Simulation summary

monoclinic C$_{12}$H$_{13}$NO$_{3}$S (space group P2$_{1}$) / r2SCAN+rVV10 / quadrupole coupling size (S) 30.3 MHz / highest NQR line (S) 17.3 MHz
monoclinic Cd$_{2}$P$_{3}$Cl (space group C2/c) / r2SCAN meta-GGA / hole mass (at 5° from c) 0.41 m_e / hole mass (along b) 0.75 m_e / hole mass (at 5° from the normal to the bc plane) 0.78 m_e
PdAgAu2 (space group P4/mmm) / r2SCAN meta-GGA / states at Fermi level with spin-orbit coupling 0.30 per eV per atom
Ce2Fe17N3 (space group R-3m) / r2SCAN meta-GGA / mean Bader basin volume (Ce) 18.4 Å³ / mean Bader basin volume (Fe) 12.5 Å³ / mean Bader basin volume (N) 9.8 Å³
Cu2CdGeSeS3 (space group Cm, monoclinic) / r2SCAN shifted to the HSE06 gap / refractive index at long wavelengths 2.76 / electronic permittivity 7.64 / refractive index at 589 nm 3.07 / birefringence at long wavelengths 0.134 / birefringence at 589 nm 0.149 / onset of direct absorption at 1 per μm 1.44 eV
tetragonal CaRuCuSi$_{2}$ (space group I$\bar{4}$m2) / r2SCAN meta-GGA / bulk modulus 116 GPa
Ta11O2 (space group P1) / r2SCAN meta-GGA / states at Fermi level with spin-orbit coupling 0.61 per eV per atom / cohesive energy with spin-orbit coupling 7.41 eV/atom
monoclinic Rb$_{3}$Bi$_{2}$SbTe$_{6}$ (space group C2/m) / r2SCAN+rVV10 / mean Bader basin volume (Rb) 30.2 Å³ / mean Bader basin volume (Bi) 26.8 Å³ / mean Bader basin volume (Sb) 25.6 Å³ / mean Bader basin volume (Te) 47.3 Å³